Simulation summary

tetragonal Ti2NbRu3 in P4/mmm, no. 123 by PBEsol → ρ_0λ within the basal plane 11.26 10⁻¹⁶ Ω m², c-axis resistivity scaling figure of merit (ρ_0λ) 25.04 10⁻¹⁶ Ω m², ν (Hill average) 0.317, longitudinal acoustic velocity (polycrystalline average) 6.347 km/s, isotropic aggregate V_S 3.286 km/s, Debye temperature from elastic constants 448.6 K
gamma-VH2, biaxial ε_∥ = -1.5%, (001) plane by vdW-DF-cx → ρ_0λ within the basal plane 7.372 10⁻¹⁶ Ω m², c-axis resistivity scaling figure of merit (ρ_0λ) 6.437 10⁻¹⁶ Ω m², E_strain 3.016 meV per atom, average in-plane stress (σ_xx + σ_yy)/2 (tensile > 0) -5.234 GPa
trigonal RuAl in P3m1, no. 156, in the AgAl lattice by PBEsol → ρ_0λ within the basal plane 11.66 10⁻¹⁶ Ω m², c-axis resistivity scaling figure of merit (ρ_0λ) 24.50 10⁻¹⁶ Ω m²
tetragonal TiAgAl2 in P4/mmm, no. 123 by PBE → ρ_0λ within the basal plane 18.11 10⁻¹⁶ Ω m², c-axis resistivity scaling figure of merit (ρ_0λ) 10.25 10⁻¹⁶ Ω m²
tetragonal NiAgIr2 in P4/mmm, no. 123 by PBEsol → ρ_0λ within the basal plane 5.061 10⁻¹⁶ Ω m², c-axis resistivity scaling figure of merit (ρ_0λ) 5.792 10⁻¹⁶ Ω m², ν (Hill average) 0.336, longitudinal acoustic velocity (polycrystalline average) 4.838 km/s, isotropic aggregate V_S 2.402 km/s, Debye temperature from elastic constants 334.7 K
β-LiAl, (001) in-plane biaxial strain of +2%, no out-of-plane cell relaxation by PBEsol → ρ_0λ within the basal plane 29.74 10⁻¹⁶ Ω m², c-axis resistivity scaling figure of merit (ρ_0λ) 37.96 10⁻¹⁶ Ω m², E_strain 4.026 meV per atom, average in-plane stress (σ_xx + σ_yy)/2 (tensile > 0) 1.968 GPa
InAuAgSn in P3m1 by PBEsol → ρ_0λ within the basal plane 10.28 10⁻¹⁶ Ω m², c-axis resistivity scaling figure of merit (ρ_0λ) 14.38 10⁻¹⁶ Ω m²
hexagonal TaB2 by PBEsol → ρ_0λ within the basal plane 5.777 10⁻¹⁶ Ω m², c-axis resistivity scaling figure of merit (ρ_0λ) 5.560 10⁻¹⁶ Ω m²
trigonal TiRuCN in P3m1, no. 156 by r2SCAN → ρ_0λ within the basal plane 9.363 10⁻¹⁶ Ω m², c-axis resistivity scaling figure of merit (ρ_0λ) 87.97 10⁻¹⁶ Ω m²
hexagonal VB2, under an applied pressure of 15 GPa by r2SCAN → ρ_0λ within the basal plane 7.658 10⁻¹⁶ Ω m², c-axis resistivity scaling figure of merit (ρ_0λ) 6.034 10⁻¹⁶ Ω m²
AlB2-type YB2 in P6/mmm, no. 191 by r2SCAN → ρ_0λ within the basal plane 11.23 10⁻¹⁶ Ω m², c-axis resistivity scaling figure of merit (ρ_0λ) 15.04 10⁻¹⁶ Ω m²
AuIn2 in Fm-3m, +1% uniaxial strain along [001] by PBEsol → ρ_0λ within the basal plane 11.35 10⁻¹⁶ Ω m², c-axis resistivity scaling figure of merit (ρ_0λ) 10.94 10⁻¹⁶ Ω m², E_strain 0.018 meV per atom, axial stress under uniaxial loading (tensile positive) 0.269 GPa
hexagonal Ag2O in P-3m1, no. 164 by PBEsol → ρ_0λ within the basal plane 10.19 10⁻¹⁶ Ω m², c-axis resistivity scaling figure of merit (ρ_0λ) 9.978 10⁻¹⁶ Ω m²
HfTaN2 in P-6m2, on the lattice of HfMoN2 by r2SCAN → ρ_0λ within the basal plane 18.54 10⁻¹⁶ Ω m², c-axis resistivity scaling figure of merit (ρ_0λ) 8.884 10⁻¹⁶ Ω m²
tetragonal TiTaCN in P4/mmm, no. 123 by r2SCAN → ρ_0λ within the basal plane 7.094 10⁻¹⁶ Ω m², c-axis resistivity scaling figure of merit (ρ_0λ) 6.880 10⁻¹⁶ Ω m²
tetragonal TiAg in P4/nmm, no. 129 by r2SCAN → ρ_0λ within the basal plane 11.45 10⁻¹⁶ Ω m², c-axis resistivity scaling figure of merit (ρ_0λ) 20.39 10⁻¹⁶ Ω m²
AgSn3 in P-6m2 by PBEsol → ρ_0λ within the basal plane 8.671 10⁻¹⁶ Ω m², c-axis resistivity scaling figure of merit (ρ_0λ) 12.21 10⁻¹⁶ Ω m², ν (Hill average) 0.429, longitudinal acoustic velocity (polycrystalline average) 3.019 km/s, isotropic aggregate V_S 1.067 km/s, Debye temperature from elastic constants 125.4 K
cubic Ta in Im-3m, no. 229, biaxial ε_∥ = -0.5%, (001) plane by PBE → ρ_0λ within the basal plane 4.226 10⁻¹⁶ Ω m², c-axis resistivity scaling figure of merit (ρ_0λ) 4.366 10⁻¹⁶ Ω m², E_strain 0.586 meV per atom, average in-plane stress (σ_xx + σ_yy)/2 (tensile > 0) -1.061 GPa
tetragonal HfNbC2 in P4/mmm, no. 123, (1+1) SL by PBEsol → ρ_0λ within the basal plane 10.59 10⁻¹⁶ Ω m², c-axis resistivity scaling figure of merit (ρ_0λ) 9.081 10⁻¹⁶ Ω m², ν (Hill average) 0.202, longitudinal acoustic velocity (polycrystalline average) 7.318 km/s, isotropic aggregate V_S 4.474 km/s, Debye temperature from elastic constants 650.4 K
tetragonal LaRhGa3 in I4mm, no. 107 by r2SCAN → ρ_0λ within the basal plane 10.02 10⁻¹⁶ Ω m², c-axis resistivity scaling figure of merit (ρ_0λ) 19.78 10⁻¹⁶ Ω m², ν (Hill average) 0.344, longitudinal acoustic velocity (polycrystalline average) 4.228 km/s, isotropic aggregate V_S 2.062 km/s, Debye temperature from elastic constants 255.2 K
ε-TiH2, under an applied pressure of 2.5 GPa by r2SCAN → ρ_0λ within the basal plane 16.53 10⁻¹⁶ Ω m², c-axis resistivity scaling figure of merit (ρ_0λ) 14.67 10⁻¹⁶ Ω m²
tetragonal HfCd3 in I4/mmm, no. 139 by r2SCAN → ρ_0λ within the basal plane 13.18 10⁻¹⁶ Ω m², c-axis resistivity scaling figure of merit (ρ_0λ) 10.50 10⁻¹⁶ Ω m²
MoW2 in I4/mmm by PBEsol → ρ_0λ within the basal plane 7.378 10⁻¹⁶ Ω m², c-axis resistivity scaling figure of merit (ρ_0λ) 7.186 10⁻¹⁶ Ω m²
tetragonal Ti2Cd in I4/mmm, no. 139, in the Ti2Pd lattice by r2SCAN → ρ_0λ within the basal plane 9.959 10⁻¹⁶ Ω m², c-axis resistivity scaling figure of merit (ρ_0λ) 24.46 10⁻¹⁶ Ω m²
epsilon-ZrH2 by PBEsol → ρ_0λ within the basal plane 19.82 10⁻¹⁶ Ω m², c-axis resistivity scaling figure of merit (ρ_0λ) 17.96 10⁻¹⁶ Ω m²
B2 MgLa in Pm-3m, no. 221, uniaxial strain ε = +2% along [001] by r2SCAN → ρ_0λ within the basal plane 16.03 10⁻¹⁶ Ω m², c-axis resistivity scaling figure of merit (ρ_0λ) 15.02 10⁻¹⁶ Ω m², E_strain 0.889 meV per atom, axial stress under uniaxial loading (tensile positive) 0.493 GPa
beta-Sn in I41/amd by PBE+D3(BJ) → ρ_0λ within the basal plane 7.841 10⁻¹⁶ Ω m², c-axis resistivity scaling figure of merit (ρ_0λ) 9.376 10⁻¹⁶ Ω m²
trigonal Ru2IrNi in P3m1, no. 156 by r2SCAN → ρ_0λ within the basal plane 5.720 10⁻¹⁶ Ω m², c-axis resistivity scaling figure of merit (ρ_0λ) 6.619 10⁻¹⁶ Ω m²
trigonal TaVC2 in P3m1, no. 156, in the TaSiC2 lattice by PBEsol → ρ_0λ within the basal plane 13.22 10⁻¹⁶ Ω m², c-axis resistivity scaling figure of merit (ρ_0λ) 4.988 10⁻¹⁶ Ω m²
ZrAg in P4/nmm, on the lattice of TiAg by PBEsol → ρ_0λ within the basal plane 10.87 10⁻¹⁶ Ω m², c-axis resistivity scaling figure of merit (ρ_0λ) 16.06 10⁻¹⁶ Ω m²
body-centered cubic V, uniaxial strain ε = +1% along [001] by PBE → ρ_0λ within the basal plane 3.497 10⁻¹⁶ Ω m², c-axis resistivity scaling figure of merit (ρ_0λ) 3.550 10⁻¹⁶ Ω m², E_strain 0.509 meV per atom, axial stress under uniaxial loading (tensile positive) 1.423 GPa
hexagonal AgAl3 in P-6m2, no. 187 by PBEsol → ρ_0λ within the basal plane 7.816 10⁻¹⁶ Ω m², c-axis resistivity scaling figure of merit (ρ_0λ) 7.854 10⁻¹⁶ Ω m²